DFT results

r2SCAN gives Sc$_2$MoO$_6$(110) in P4$_2$/mnm (O termination above 2 O, from the bulk band edges) an electron affinity of 5.13 eV. r2SCAN+U gives the (100) surface of Fe(SeO3)F in P21/c (ending in O over Se) an outer atoms move out from slab middle (O) of 0.23 Å. r2SCAN with HSE06 band edges gives Na$_\text{i}$ in cubic diamond (C) (growth conditions most conducive to defect formation) (remark: further charges may be stable) a formation energy with Fermi level at valence band top (charge +1) of 14.90 eV and a formation energy with Fermi level at valence band top (charge 0) of 18.71 eV. r2SCAN predicts that a chemically disordered alloy of Cu$_2$Zn$_{0.25}$Fe$_{0.75}$SiS$_4$ in Pmn2$_1$ has a mean nearest neighbour distances (Zn–S) of 2.35 Å and a mean nearest neighbour distances (Fe–S) of 2.33 Å.